intermetallic Ni$_4$Ir (I4/m)
functional: r²SCAN
formation energy from the elements: 0.01 eV per atom

K3Cm(PO4)2 (P21/m)
functional: r²SCAN
⟨q$_{Bader}$⟩(K): 0.87 e
average Bader charge of Cm: 2.25 e
⟨q$_{Bader}$⟩(P): 3.85 e
⟨q$_{Bader}$⟩(O): -1.57 e